Calculated properties

formula & space group & system & lab value & functional & remark & electron affinity (EA) [eV] \\
\hline
orthorhombic GeTe & No. 19 & isolated sheet, 1 monolayer & GeTe (R3m): electron affinity = 4.2 eV (2e+20 carriers per cm³, from Al-Al2O3-GeTe junction, tunnelling) & HSE03 & - & 3.52 \\
rhombohedral LiAuH2 & No. 166 & (11-20) facet, t_film = 11.0 Å & - & sX-LDA & - & 3.70 \\
rhombohedral MgTe & No. 166 & isolated sheet, 4-layer stack & - & rMS-RPBEl & - & 2.91 \\
InGa3AlP5 & Cm & (010) surface, 5.9 Å film & - & r²SCAN+D4 & - & 4.85 \\
Ca2SiS4 & Fddd & (010) surface, 11.9 Å film & - & HSE06 & - & 2.94 \\
monoclinic NaCoNi2O6 & No. 12 & (010) facet, t_film = 12.5 Å & - & PBEsol & - & 5.42 \\
Ca2Ni3O8 & C2/m & (110) surface, 5.0 Å film & - & r2SCAN & - & 4.85 \\
orthorhombic In3PAs2 & No. 44 & (100) facet, t_film = 6.4 Å & - & r2SCAN & - & 4.43 \\
tetragonal CsCuBr3 & No. 139 & (100) facet, t_film = 3.7 Å & - & r2SCAN & - & 5.78 \\
monoclinic SnTeS4 & No. 12 & isolated sheet, 1 monolayer & - & r²SCAN+D3(BJ) & - & 5.09 \\
AgGaOS & P21/c & (001) surface, 11.6 Å film & - & LDA & - & 4.88 \\
Sb2S3 & P21/c & sheet, 2 layers & - & r²SCAN+D3(BJ) & - & 3.91 \\
tetragonal ordered Hf0.5Zr0.5O2 & No. 141 & (110) facet, t_film = 3.6 Å & - & r2SCAN & - & 2.13 \\
BaSF & C2/m & (100) surface, 8.8 Å film & - & vdW-DF3-opt1 & - & 1.59 \\
Tl2Se5 & - & thin film exposing the (010) face, ca. 12 Å thick & - & SOGGA & - & 4.45 \\
dittmarite-type KH2MnPO5 & - & (100) facet, t_film = 11.3 Å & - & PBEsol & not the ground state & 2.34 \\